Calculated properties

We ran DFT-PBE on Ga$_{3}$Al$_{2}$P$_{2}$As$_{3}$ in Imm2 and found that its lattice parameter a is 3.994 Å, its b-axis lattice constant is 19.95 Å and its unit cell dimension c is 5.642 Å.

When Pt$_{5}$Pd$_{3}$ in P2/m is calculated with DFT (LDA), the lattice parameter a is 5.492 Å, the b-axis lattice constant is 2.739 Å, the unit cell dimension c is 7.748 Å and the lattice parameter β (conventional cell) is 90.04 °.

We ran DFT-PBE on RhIr$_{3}$O$_{8}$ in P2/m and found that its lattice parameter a is 4.533 Å, its b-axis lattice constant is 3.163 Å and its unit cell dimension c is 9.057 Å.

We ran DFT-PBE on AlGaNP in Pm and found that its lattice parameter a is 6.111 Å, its b-axis lattice constant is 3.513 Å, its unit cell dimension c is 17.59 Å and its lattice parameter β (conventional cell) is 90.03 °.

When Y substituting for Ca in CsCaH3 in R-3m (under -1% of biaxial strain in the (111) plane (on the ordered crystal's own axes), 1 in 7) is calculated with DFT (LDA), the lattice parameter a is 6.256 Å, the unit cell dimension c is 7.754 Å, the average distance from the dopant site to its 6 nearest neighbors is 2.170 Å and the ΔV$_{atom}$/V$_{atom}$ is -0.338 %.

When rhombohedral PbTiSb2 in R3m is calculated with DFT-PBE, the lattice parameter a is 4.633 Å and the unit cell dimension c is 23.66 Å.

We ran DFT-PBEsol on S substituting for Se in OsSe2 in Pa-3 (1 in 16) and found that its lattice parameter a is 5.924 Å, its average distance from the dopant site to its 4 nearest neighbors is 2.421 Å and its ΔV$_{atom}$/V$_{atom}$ is -0.956 %.

We ran DFT-PBE on N substituting for O (site 1 of 5) in Mg2B2O5 in P-1 (10% N) and found that its lattice parameter a is 3.183 Å, its b-axis lattice constant is 6.269 Å, its unit cell dimension c is 9.268 Å, its average distance from the dopant atom to the nearest neighboring atom is 1.416 Å and its ΔV$_{atom}$/V$_{atom}$ is 1.552 %.

When Cr substituting for Bi (site 1 of 2) in Bi2Se3 in Pnma (6.25% Cr) is calculated with PBE+D3(BJ), the lattice parameter a is 11.62 Å, the b-axis lattice constant is 4.084 Å, the unit cell dimension c is 11.43 Å, the average distance from the dopant site to its 7 nearest neighbors is 2.863 Å and the ΔV$_{atom}$/V$_{atom}$ is -1.215 %.

When D022 TiAl$_{3}$ is calculated with DFT (r2SCAN), the lattice parameter a is 3.824 Å and the unit cell dimension c is 8.553 Å. Measurements on TiAl3 (I4/mmm) find a = 3.854, c = 8.584 Å (DO22, powder diffraction).

We ran DFT-PBE on the $\mathrm{Ga_{Si}}$ defect in C54-TiSi$_{2}$ (dopant: Ga, 25%) and found that its lattice parameter a is 4.878 Å, its b-axis lattice constant is 8.368 Å, its unit cell dimension c is 8.694 Å, its average distance from the dopant site to its 10 nearest neighbors is 2.718 Å and its ΔV$_{atom}$/V$_{atom}$ is 4.370 %.

When ZnGeN$_{2}$ in P3m1 is calculated with DFT-PBE, the lattice parameter a is 3.214 Å, the unit cell dimension c is 5.358 Å, the density is 5.752 g cm⁻³, the average nearest-neighbor distance ⟨d$_{NN}$⟩ is 1.899 Å and the closest atom–atom distance is 1.808 Å.